Computed values

TiAu5 (Cmmm) by vdW-DF-C09 -> density of states within about 0.2 eV of the Fermi level 0.759 states/eV per atom, spin polarisation near the Fermi level 27.65 %, largest spin moment on one atom 0.492 μB
CaPd3B (No. 99), +4.5% [001]/[110] shear strain by HSE12s -> density of states within about 0.2 eV of the Fermi level 0.371 states/eV per atom, energy relative to the unstrained cell 0.718 meV/atom, shear stress 0.415 GPa